Rh2PdSi2 (P4/mbm); HSE06; D(E) averaged from about 0.2 eV below to about 0.2 eV above EF: 0.299 states/eV per atom